Computed values

Task: estimate the DFT-PBE result for a Br substitutional on S (5-fold site) in a sheet of ordered Sb2S1.5Te1.5 (sublattice concentration 1/6) (remark: doubtful).
Answer: work function Φ 4.14 eV

Task: estimate the DFT-PBEsol result for the orthorhombic LiSiNO (100) surface (Pca21) (slab thickness = 13.0 Å).
Answer: electron affinity χ 2.39 eV

Task: estimate the DFT-PBEsol result for an ultrathin sheet of trigonal ReSSe (P-3m1) (number of layers: 1) (remark: doubtful).
Answer: work function Φ 4.06 eV

Q: What does DFT-PBE give for the rhombohedral Ge3C (11-20) surface (R3m) (slab thickness = 7.2 Å)?
A: The work function Φ is 4.26 eV.

Q: What does rev-vdW-DF2 give for monoclinic InGaAl3B3N8 (Pm)?
A: The average volume per atom is 9.4 Å3/atom.

Q: What does vdW-DF-cx give for a sheet of YCBr (C2/m) (2 layers)?
A: The mean density of states in a window of roughly ±0.2 eV centred on E_F is 0.263 states/eV per atom.

Task: estimate the DFT-r2SCAN result for a neutral Te-site vacancy (site 2 of 2) in rhombohedral Ge7SeTe6 (R3) (28-atom supercell, elemental reference states) (remark: doubtful: a label or description may not fit the structure that was computed).
Answer: formation energy E_f 1.55 eV

Q: What does TPSS give for the orthorhombic ordered Hf0.5Ti0.5O2 (010) surface (P21212) (slab thickness = 10.1 Å) (remark: doubtful: it includes the strain energy of another functional's geometry)?
A: The surface energy is 1.26 J/m^2.